Simulation summary

[r²SCAN] Mg+Hf co-substituted Al₀.₆₇Sc₀.₃₃N in the zinc blende structure (cation site fractions: Mg 2.08%, Hf 2.08%), stress-free, one quasi-random Al30Sc16HfMgN48 cell (remark: not checked against measurements): lattice parameter a = 4.556 angstrom
[GGA-PBEsol] (Mg, Ti)-codoped GaN in the rocksalt structure (16.7% and 16.7% of cation sites, respectively), stress-free, one quasi-random Ga32Mg8Ti8N48 cell (remark: not checked against measurements): lattice parameter a = 4.242 angstrom
[GGA-PBEsol] polar orthorhombic (Pca21) Hf0.5Zr0.5O2 with Ce on 6.25% of the cation sites, (111) film at +1% biaxial strain, one quasi-random Hf15Zr15Ce2O64 cell (remark: not checked against measurements): lattice parameter a = 5.280 angstrom, lattice parameter b = 5.086 angstrom, c = 5.103 angstrom
[r²SCAN] rock salt Ga0.75Sc0.25N with compensating vacancies on 4.17% of the cation sites and compensating vacancies on 4.17% of the N sites, stress-free, one quasi-random Ga34Sc12N46 cell: lattice parameter a = 4.340 angstrom
[r²SCAN] C14 ReBe₂: lattice parameter a = 4.357 angstrom, lattice constant c = 7.109 angstrom; vs experiment: a = 4.36, c = 7.1 Å (C14)
[GGA-PBEsol] AlN (wurtzite), La content 8.33% of all cation sites, adjacent basal planes filled in turn by La, stress-free, Al44La4N48 cell (remark: not checked against measurements): lattice parameter a = 3.177 angstrom, c = 5.105 angstrom
[GGA-PBEsol] wurtzite GaN with Be on 8.33% of the cation sites and O on 8.33% of the anion sites, stress-free, one quasi-random Ga44Be4N44O4 cell (remark: not checked against measurements): lattice parameter a = 3.155 angstrom, c = 5.132 angstrom
[GGA-PBEsol] Be-Ti co-doped wurtzite AlN with 16.7% Be and 16.7% Ti on the cation sites, stress-free, one quasi-random Al32Be8Ti8N48 cell (remark: not checked against measurements): lattice parameter a = 3.117 angstrom, c = 4.866 angstrom
[LDA] (Mg, Zr)-codoped AlN in the rocksalt structure (25% and 25% of cation sites, respectively), stress-free, one quasi-random Al24Mg12Zr12N48 cell (remark: not checked against measurements): lattice parameter a = 4.256 angstrom
[r²SCAN] ReSi (space group P213): lattice parameter a = 4.769 angstrom; vs experiment: a = 4.775 Å (FeSi type)
[r²SCAN+rVV10] rutile TiO₂ with 2 Al_Ti and 1 V_O per 8-f.u. cell, lowest arrangement found, (101) film at 0% biaxial strain, space group Cm, the ideal rutile cell's axes (remark: not checked against measurements): lattice parameter a = 4.534 angstrom, b = 4.534 angstrom, lattice constant c = 2.954 angstrom, V/Z = 30.35 Å3, maximum absolute deviation of the lattice angles α, β, γ from 90° = 1.7 degrees
[r²SCAN] polar orthorhombic (Pca21) HfO₂ with Sr on 3.12% of the cation sites and compensating vacancies on 1.56% of the O sites, (111) film at -1% biaxial strain, one quasi-random Hf31SrO63 cell (remark: not checked against measurements): lattice parameter a = 5.235 angstrom, lattice parameter b = 5.017 angstrom, c = 5.066 angstrom
[GGA-PBEsol] sphalerite-type Ga₀.₇₅Sc₀.₂₅N with Lu occupying 8.33% of the cation sublattice, stress-free, one quasi-random Ga32Sc12Lu4N48 cell (remark: not checked against measurements): lattice parameter a = 4.634 angstrom
[r²SCAN+rVV10] Be-Zr co-doped wurtzite AlN with 8.33% Be and 8.33% Zr on the cation sites, stress-free, one quasi-random Al40Be4Zr4N48 cell (remark: not checked against measurements): lattice parameter a = 3.136 angstrom, c = 4.951 angstrom
[GGA-PBEsol] perovskite-structured CaHfO₃, (001) film at -1% biaxial strain, space group P21/m, pseudocubic axes a ≤ b (remark: not checked against measurements): lattice parameter a = 3.935 angstrom, b = 3.935 angstrom, lattice constant c = 4.003 angstrom, V/Z = 61.93 Å3, average bond angle at anions shared by neighboring octahedra = 145.3 degrees, maximum absolute deviation of the lattice angles α, β, γ from 90° = 1.9 degrees
[GGA-PBEsol] Zn+W co-substituted AlN in the zinc blende structure (cation site fractions: Zn 25%, W 8.33%), stress-free, one quasi-random Al32Zn12W4N48 cell (remark: not checked against measurements): lattice parameter a = 4.458 angstrom
[r²SCAN+rVV10] O-deficient orthorhombic Pca2_1 Hf₀.₅Zr₀.₅O₂ with uncompensated vacancies on 1.56% of the O sites, (111) film at -2% biaxial strain, one quasi-random Hf16Zr16O63 cell (remark: not checked against measurements): lattice parameter a = 5.202 angstrom, lattice parameter b = 5.007 angstrom, c = 5.021 angstrom
[r²SCAN] La5RuPb3 (space group P63/mcm): lattice parameter a = 9.723 angstrom, lattice constant c = 7.157 angstrom
[HSE] Zn-Ge co-doped wurtzite AlN with 25% Zn and 25% Ge on the cation sites, stress-free, one quasi-random Al24Zn12Ge12N48 cell (remark: not checked against measurements): lattice parameter a = 3.149 angstrom, c = 5.092 angstrom
[r²SCAN+rVV10] zinc blende GaN with Zn on 8.33% of the cation sites and Ta on 4.17% of the cation sites, stress-free, one quasi-random Ga42Zn4Ta2N48 cell (remark: not checked against measurements): lattice parameter a = 4.514 angstrom
[GGA-PBEsol] sphalerite-type GaN with Gd occupying 25% of the cation sublattice, stress-free, one quasi-random Ga36Gd12N48 cell (remark: not checked against measurements): lattice parameter a = 4.692 angstrom
[r²SCAN+rVV10] AlN constrained to the flat-layered hexagonal structure and containing 12.5% Zn on a cation basis plus compensating V_N on 4.17% of the N sublattice, stress-free, one quasi-random Al42Zn6N46 cell (remark: not checked against measurements): lattice parameter a = 3.317 angstrom, c = 4.165 angstrom
[LDA] zinc blende GaN with Sc on 45.8% of the cation sites, stress-free, one quasi-random Ga26Sc22N48 cell: lattice parameter a = 4.615 angstrom
[r²SCAN+rVV10] perovskite-structured BaTiO₃, (111) film at 0% biaxial strain, space group Cm, pseudocubic axes a ≤ b ≤ c (remark: not checked against measurements; functionals give different space groups): lattice parameter a = 3.993 angstrom, b = 4.011 angstrom, lattice constant c = 4.011 angstrom, V/Z = 64.23 Å3, average bond angle at anions shared by neighboring octahedra = 172.3 degrees, maximum absolute deviation of the lattice angles α, β, γ from 90° = 0.1 degrees